* wurtzite GaN in P63mc, Li on Ga's site next to O on N's site, charge +1, spin 1, about C1 symmetry, nucleus: Ga with 4 N at 1.93 to 1.95 Å, 1.95 Å from the atom with the most spin, the 2nd highest in isotropic coupling's size of 3 such: DD-PBE0 on HSE06 geometries C_Q(⁶⁹Ga) 13.5 MHz, spin density integrated over the atom's Voronoi cell -0.004 electrons